Computed values

crystal & symmetry & case & functional & ionization potential [eV] \\
\hline
(0001)-oriented alpha-GaGeTe surface & - & - & r2SCAN+D4 & 5.2 \\
HfSnF6 & R-3 & (01-12) surface & r²SCAN & 7.1 \\